First-principles data

We ran r²SCAN on a neutral Mg-on-Zn antisite in Mg2Cd2ZnTe5 (Cm) (40-atom cell) and found that its computed maximum gap around the Fermi energy is 1.738 eV and its computed HOMO-LUMO energy gap ΔEHL is 1.738 eV.
We ran SCAN+rVV10 on a neutral native Au interstitial (Auᵢ) in BaAuAgGe₂ (I-4m2) (25-atom host supercell, chemical potentials taken from the elemental phases) (remark: doubtful: it includes the strain energy of another functional's geometry) and found that its formation energy E_f is 1.28 eV.
When a Fe-for-Cu substitution (Fe(Cu)) in MoCuAl₄ (P4/mmm) (1 out of 4) is calculated with GGA-PBEsol, the DOS near EF (about ±0.4 eV) is 0.600 states/eV per atom, the electron spin polarization in an energy window around EF is -2.60 %, the total spin magnetic moment of the cell is 0.285 μ_B and the largest single-site spin moment (m_max) is 0.205 μ_B.
When an Al-for-Fe substitution (Al(Fe)) in L12 FePd₃ (Pm-3m) (25% Al-doped) is calculated with r²SCAN, the DOS near EF (about ±0.4 eV) is 0.668 states/eV per atom, the electron spin polarization in an energy window around EF is -29.88 %, the total spin magnetic moment of the cell is 13.43 μ_B and the largest single-site spin moment (m_max) is 3.567 μ_B.